Relaxed structures from a DFT study of Ni(iPr-amd) adsorbed on Ni/Si-terminated NiSi(010) (axes b < a < c)

They can include metastable forms and reference structures, such as a clean host or a free molecule. Learned potentials proposed many of the starting structures, and made any amorphous part.

A slab (C8H17N2Ni61Si60), relaxed in rev-vdW-DF2 with the first 48 atoms held:
148
Lattice="15.2252 0 0 -4.7476 11.3801 0 0 0 25" pbc="T T F"
Ni 6.304 1.151 6
Ni 13.917 1.151 6
Ni 0.941 2.584 6
Ni 8.554 2.584 6
Si 3.21 2.788 6
Si 10.822 2.788 6
Si -1.292 3.429 6
Si 6.32 3.429 6
Ni 2.184 4.944 6
Ni 9.797 4.944 6
Ni 4.434 6.378 6
Ni 12.046 6.378 6
Si -0.91 6.582 6
Si 6.702 6.582 6
Si 2.2 7.222 6
Si 9.813 7.222 6
Ni -1.936 8.738 6
Ni 5.677 8.738 6
Ni 0.314 10.171 6
Ni 7.926 10.171 6
Si 2.582 10.375 6
Si 10.195 10.375 6
Si -1.92 11.015 6
Si 5.693 11.015 6
Si 4.785 0.365 7.682
Si 12.397 0.365 7.682
Si 0.283 1.005 7.682
Si 7.895 1.005 7.682
Ni 2.552 1.209 7.682
Ni 10.164 1.209 7.682
Ni 4.801 2.643 7.682
Ni 12.414 2.643 7.682
Si 0.665 4.158 7.682
Si 8.277 4.158 7.682
Si 3.775 4.798 7.682
Si 11.388 4.798 7.682
Ni -1.569 5.003 7.682
Ni 6.044 5.003 7.682
Ni 0.681 6.436 7.682
Ni 8.294 6.436 7.682
Si 4.157 7.952 7.682
Si 11.77 7.952 7.682
Si -0.345 8.592 7.682
Si 7.268 8.592 7.682
Ni 1.924 8.796 7.682
Ni 9.537 8.796 7.682
Ni -3.439 10.229 7.682
Ni 4.174 10.229 7.682
Si 3.098 2.883 9.215
Si 6.444 3.318 9.211
Si 6.578 6.689 9.229
Si 9.912 7.131 9.233
Si 10.096 10.474 9.233
Si -1.825 10.925 9.231
Ni 6.365 1.053 9.366
Ni 13.843 1.194 9.395
Ni 8.614 2.512 9.38
Ni 0.854 2.622 9.385
Si 10.891 2.715 9.441
Si -1.356 3.48 9.441
Ni 9.849 4.865 9.37
Ni 2.118 4.992 9.368
Ni 12.085 6.314 9.395
Ni 4.327 6.432 9.417
Si -0.882 6.527 9.388
Si 2.12 7.279 9.432
Ni -1.907 8.673 9.367
Ni 5.588 8.776 9.403
Ni 0.357 10.102 9.381
Ni 7.843 10.214 9.36
Si 2.635 10.277 9.437
Si 5.61 11.054 9.435
Ni 4.802 2.646 10.65
Ni 2.565 1.198 10.716
Ni 6.059 4.978 10.672
Ni 8.275 6.449 10.691
Ni 9.544 8.796 10.709
Ni -3.454 10.25 10.738
Si 4.717 0.394 10.926
Si 8.211 4.191 10.937
Si 3.81 4.702 10.935
Si 11.683 8 10.938
Si 7.307 8.54 10.934
Si 0.319 0.955 10.954
Ni 0.605 6.504 11.133
Si 12.446 0.337 11.179
Si 7.874 1.085 11.177
Ni 10.174 1.144 11.245
Si 0.866 4.183 11.167
Si 11.361 4.849 11.182
Ni -1.559 4.971 11.223
Si -0.385 8.642 11.162
Ni 12.363 2.656 11.276
Si 4.103 7.858 11.283
Ni 1.918 8.713 11.281
Ni 4.1 10.199 11.255
Ni 5.963 1.417 12.549
Ni 1.213 2.345 12.544
Ni 9.492 5.181 12.548
Ni 14.084 0.955 12.608
Ni 8.269 2.767 12.627
Si 6.139 3.757 12.645
Ni 4.674 6.014 12.569
Si 6.991 6.434 12.613
Ni 11.732 6.564 12.607
Ni 5.836 8.467 12.575
Ni -2.212 8.928 12.551
Ni 8.178 9.889 12.567
Ni 0.017 10.328 12.608
Si 2.214 10.655 12.577
Si 3.629 2.412 12.662
Si 10.497 3.037 12.688
Si -1.006 3.194 12.679
Si -1.248 6.812 12.688
Si 9.587 7.533 12.656
Si 10.472 10.295 12.66
Si 5.954 10.7 12.671
Si -2.118 11.265 12.652
Ni 2.573 4.458 12.755
Si 2.267 6.718 12.877
Ni 0.182 5.136 13.218
H 3.269 8.76 14.099
N 2.083 7.19 14.635
H 13.209 4.114 14.903
N 0.47 5.542 15.092
C 2.975 8.31 15.065
H 4.725 7.019 15.153
H 0.229 2.793 15.324
H 1.279 9.646 15.372
C 1.345 6.443 15.514
H -2.192 5.729 15.629
H 5.019 8.704 15.636
C 4.299 7.872 15.704
C -1.789 4.719 15.795
C 2.257 9.429 15.829
H 2.863 10.347 15.77
C -0.292 4.761 16.1
C 0.308 3.364 16.262
H 1.375 3.416 16.529
H 12.907 4.268 16.648
H 4.219 7.594 16.764
H 2.102 9.208 16.892
H -0.223 2.808 17.05
C 1.571 6.632 16.999
H -0.214 5.274 17.068
H 2.438 7.253 17.203
H 1.743 5.659 17.479
H 0.698 7.099 17.478

A slab (C8H17N2Ni61Si60), relaxed in rev-vdW-DF2 with the first 48 atoms held:
148
Lattice="15.2252 0 0 -4.7476 11.3801 0 0 0 25" pbc="T T F"
Ni 6.304 1.151 6
Ni 13.917 1.151 6
Ni 0.941 2.584 6
Ni 8.554 2.584 6
Si 3.21 2.788 6
Si 10.822 2.788 6
Si -1.292 3.429 6
Si 6.32 3.429 6
Ni 2.184 4.944 6
Ni 9.797 4.944 6
Ni 4.434 6.378 6
Ni 12.046 6.378 6
Si -0.91 6.582 6
Si 6.702 6.582 6
Si 2.2 7.222 6
Si 9.813 7.222 6
Ni -1.936 8.738 6
Ni 5.677 8.738 6
Ni 0.314 10.171 6
Ni 7.926 10.171 6
Si 2.582 10.375 6
Si 10.195 10.375 6
Si -1.92 11.015 6
Si 5.693 11.015 6
Si 4.785 0.365 7.682
Si 12.397 0.365 7.682
Si 0.283 1.005 7.682
Si 7.895 1.005 7.682
Ni 2.552 1.209 7.682
Ni 10.164 1.209 7.682
Ni 4.801 2.643 7.682
Ni 12.414 2.643 7.682
Si 0.665 4.158 7.682
Si 8.277 4.158 7.682
Si 3.775 4.798 7.682
Si 11.388 4.798 7.682
Ni -1.569 5.003 7.682
Ni 6.044 5.003 7.682
Ni 0.681 6.436 7.682
Ni 8.294 6.436 7.682
Si 4.157 7.952 7.682
Si 11.77 7.952 7.682
Si -0.345 8.592 7.682
Si 7.268 8.592 7.682
Ni 1.924 8.796 7.682
Ni 9.537 8.796 7.682
Ni -3.439 10.229 7.682
Ni 4.174 10.229 7.682
Si 10.701 2.894 9.231
Si -1.196 3.341 9.236
Si -1.006 6.68 9.237
Si 2.29 7.136 9.236
Si 2.474 10.466 9.218
Si 5.814 10.905 9.213
Ni 13.968 1.073 9.369
Ni 6.241 1.197 9.365
Ni 0.977 2.523 9.395
Ni 8.45 2.636 9.415
Si 3.233 2.737 9.381
Si 6.245 3.486 9.429
Ni 2.21 4.884 9.368
Ni 9.71 4.982 9.403
Ni 4.475 6.313 9.377
Ni 11.966 6.422 9.361
Si 6.754 6.484 9.437
Si 9.731 7.26 9.435
Ni 5.737 8.64 9.366
Ni -2.008 8.78 9.392
Ni 7.986 10.099 9.382
Ni 0.23 10.207 9.383
Si 10.262 10.301 9.441
Si -1.98 11.065 9.441
Ni 10.178 1.184 10.677
Ni 12.395 2.655 10.697
Ni -1.561 5.005 10.716
Ni 0.665 6.461 10.749
Ni 1.936 8.787 10.729
Ni 4.175 10.232 10.658
Si 12.333 0.398 10.938
Si 7.929 0.907 10.936
Si 0.578 4.208 10.941
Si 11.428 4.748 10.935
Si 4.091 7.979 10.93
Si -0.312 8.55 10.963
Ni 4.726 2.717 11.108
Si 4.989 0.386 11.164
Si 0.258 1.052 11.178
Ni 2.563 1.172 11.22
Si 3.739 4.852 11.157
Si 11.823 7.925 11.181
Si 7.246 8.662 11.177
Ni 9.548 8.73 11.244
Si 8.222 4.062 11.278
Ni 6.042 4.922 11.279
Ni 8.221 6.404 11.256
Ni -3.485 10.243 11.271
Ni 13.619 1.382 12.548
Ni 8.79 2.222 12.567
Si 11.105 2.644 12.613
Ni 0.627 2.766 12.607
Ni 9.951 4.675 12.572
Ni 1.914 5.133 12.55
Ni 12.294 6.097 12.571
Ni 4.144 6.531 12.611
Si 6.342 6.852 12.592
Ni -1.771 8.548 12.618
Ni 5.341 8.995 12.553
Ni 0.58 9.94 12.56
Ni 7.648 10.346 12.623
Si 5.518 11.335 12.643
Si 2.868 3.021 12.668
Si -1.518 3.734 12.658
Si -0.64 6.509 12.665
Si 10.074 6.908 12.671
Si 2.01 7.467 12.659
Si 3.003 9.989 12.673
Si 9.876 10.621 12.688
Si -1.635 10.786 12.703
Ni 6.702 0.657 12.763
Si 6.38 2.918 12.878
Ni 4.321 1.368 13.185
H 7.589 4.822 14.119
N 6.192 3.422 14.628
N 4.505 1.858 15.039
C 7.214 4.418 15.078
H 2.861 0.659 15.164
H 8.794 2.924 15.162
C 5.349 2.769 15.488
H 5.679 5.931 15.453
H 7.351 6.482 15.686
C 8.437 3.785 15.751
H 9.252 4.525 15.788
C 6.665 5.633 15.838
C 3.506 1.158 15.903
H -0.022 10.753 16.049
H 2.229 2.914 16.058
C 4.137 0.023 16.714
C 2.551 2.069 16.686
H 8.248 3.445 16.779
H 1.653 1.489 16.945
H 6.587 5.471 16.921
C 5.396 3.128 16.952
H 4.763 4.006 17.151
H -1.406 10.794 17.171
H 6.412 3.366 17.27
H 4.796 0.373 17.521
H 5.037 2.304 17.568
H 2.966 2.465 17.62

A slab (C8H17N2Ni61Si60), relaxed in rev-vdW-DF2 with the first 48 atoms held:
148
Lattice="15.2252 0 0 -4.7476 11.3801 0 0 0 25" pbc="T T F"
Ni 6.304 1.151 6
Ni 13.917 1.151 6
Ni 0.941 2.584 6
Ni 8.554 2.584 6
Si 3.21 2.788 6
Si 10.822 2.788 6
Si -1.292 3.429 6
Si 6.32 3.429 6
Ni 2.184 4.944 6
Ni 9.797 4.944 6
Ni 4.434 6.378 6
Ni 12.046 6.378 6
Si -0.91 6.582 6
Si 6.702 6.582 6
Si 2.2 7.222 6
Si 9.813 7.222 6
Ni -1.936 8.738 6
Ni 5.677 8.738 6
Ni 0.314 10.171 6
Ni 7.926 10.171 6
Si 2.582 10.375 6
Si 10.195 10.375 6
Si -1.92 11.015 6
Si 5.693 11.015 6
Si 4.785 0.365 7.682
Si 12.397 0.365 7.682
Si 0.283 1.005 7.682
Si 7.895 1.005 7.682
Ni 2.552 1.209 7.682
Ni 10.164 1.209 7.682
Ni 4.801 2.643 7.682
Ni 12.414 2.643 7.682
Si 0.665 4.158 7.682
Si 8.277 4.158 7.682
Si 3.775 4.798 7.682
Si 11.388 4.798 7.682
Ni -1.569 5.003 7.682
Ni 6.044 5.003 7.682
Ni 0.681 6.436 7.682
Ni 8.294 6.436 7.682
Si 4.157 7.952 7.682
Si 11.77 7.952 7.682
Si -0.345 8.592 7.682
Si 7.268 8.592 7.682
Ni 1.924 8.796 7.682
Ni 9.537 8.796 7.682
Ni -3.439 10.229 7.682
Ni 4.174 10.229 7.682
Si 3.106 2.891 9.222
Si 6.424 3.325 9.242
Si 6.617 6.667 9.243
Si 9.912 7.135 9.242
Si 10.1 10.462 9.239
Si -1.819 10.914 9.225
Ni 6.359 1.05 9.423
Ni 13.85 1.192 9.363
Ni 8.598 2.515 9.386
Ni 0.857 2.629 9.358
Si 10.87 2.722 9.425
Si -1.364 3.478 9.426
Ni 9.837 4.871 9.358
Ni 2.117 4.986 9.382
Ni 12.093 6.312 9.386
Ni 4.37 6.407 9.367
Si -0.857 6.522 9.438
Si 2.144 7.259 9.411
Ni -1.895 8.661 9.38
Ni 5.61 8.768 9.398
Ni 0.365 10.118 9.355
Ni 7.85 10.207 9.377
Si 2.642 10.304 9.424
Si 5.612 11.047 9.424
Ni 2.552 1.201 10.667
Ni 4.778 2.636 10.695
Ni 6.063 4.987 10.736
Ni 8.294 6.443 10.742
Ni 9.565 8.786 10.746
Ni -3.454 10.244 10.742
Si 0.306 0.964 10.941
Si 3.825 4.722 10.937
Si 4.685 0.345 10.996
Si 8.227 4.186 10.95
Si 11.719 7.977 10.956
Si 7.319 8.517 10.95
Si -0.341 8.767 11.141
Si 12.491 0.375 11.153
Si 7.86 1.028 11.223
Ni 10.168 1.155 11.216
Ni 12.365 2.66 11.223
Si 0.722 4.128 11.17
Si 11.358 4.841 11.159
Ni -1.551 4.944 11.249
Ni 0.655 6.428 11.207
Si 4.174 7.908 11.176
Ni 1.984 8.758 11.171
Ni 4.099 10.229 11.261
Ni 5.981 1.388 12.544
Ni -2.171 8.933 12.526
Ni 8.167 9.927 12.537
Si 5.997 10.699 12.547
Ni 14.1 0.931 12.636
Ni 1.217 2.297 12.558
Ni 8.314 2.729 12.615
Ni 2.388 4.656 12.608
Ni 9.532 5.144 12.567
Ni 4.635 6.114 12.558
Si 6.968 6.422 12.646
Ni 11.816 6.513 12.609
Si 9.683 7.469 12.649
Ni 5.84 8.47 12.594
Si -2.203 11.339 12.601
Si 3.547 2.613 12.656
Si 10.538 3.013 12.687
Si -1.008 3.164 12.706
Si 6.195 3.701 12.653
Si -1.187 6.732 12.73
Si 10.462 10.267 12.658
Si 2.426 6.914 12.765
Si 2.204 10.583 12.755
Ni -0.063 10.432 12.857
Ni 0.531 8.085 13.183
H 4.341 11.158 14.221
N 2.527 10.294 14.547
H -1.674 9.151 14.703
N 0.337 9.514 14.667
H 4.772 8.826 14.966
C 3.816 10.774 15.117
C 1.526 9.769 15.276
H 3.409 0.045 15.549
H 7.776 1.377 15.508
C -0.908 9.3 15.491
C 4.718 9.672 15.674
H -0.51 7.179 15.788
H 5.737 10.069 15.793
C 8.398 0.623 16.015
H 9.389 1.068 16.194
C -1.334 10.565 16.235
C -0.965 8.022 16.333
H -2.022 7.771 16.508
H 4.396 9.278 16.646
H -2.357 10.429 16.617
C 1.741 9.42 16.721
H 1.905 8.333 16.8
H 7.948 0.404 16.993
H 2.605 9.925 17.147
H -0.691 10.814 17.092
H -0.48 8.109 17.313
H 0.867 9.668 17.328
